With LAK, we obtain for ZnMg3O4 (space group Pm-3m) an energy relative to the Pmmm phase of 1.14 meV atom⁻¹.